{"compound": "tetragonal Fe4CrV5", "space_group": "P4/mmm", "method": "r²SCAN", "remark": "doubtful", "density of states within about 0.2 eV of the Fermi level [states/eV per atom]": 0.628, "spin polarisation near the Fermi level [%]": 13.58, "largest spin moment on one atom [μB]": 2.520, "orbital moment of the most magnetic element [μB]": 0.043}
{"compound": "ScTi2VO6", "space_group": "R3", "system": "R3 order with 100% unlike pairs", "method": "PET-OMat-S (machine-learned potential)", "volume [Å³/atom]": 11.1}
{"compound": "trigonal BiRhBaO6", "space_group": "P312", "method": "r²SCAN", "net magnetic moment [μB/atom]": 0.22}
{"compound": "orthorhombic Al6PdCo5", "space_group": "Cmmm", "system": "+0.5% uniaxial strain along [010]", "method": "GGA-PBEsol", "volume [Å³/atom]": 11.8}
{"compound": "hexagonal Ti2MgB6", "space_group": "P6/mmm", "method": "PET-MAD-S 1.6 (machine-learned potential)", "formation energy [eV/atom]": -0.78}
{"compound": "fcc Ar", "space_group": "Fm-3m", "system": "-0.8% biaxial strain in the (111) plane", "method": "rVV10", "energy relative to the unstrained cell [meV/atom]": 0.243, "mean in-plane stress, positive in tension [GPa]": -0.102}
{"compound": "monoclinic In4Lu", "space_group": "P21/m", "method": "HSEsol", "calculated band gap [eV]": 0.00}
{"compound": "orthorhombic Ga2CoHf", "space_group": "Cmcm", "system": "+2% biaxial strain in the (100) plane", "method": "r²SCAN", "longest distance from Co to its first shell of neighbours [Å]": 2.849, "strain normal to the (100) plane [%]": -1.863}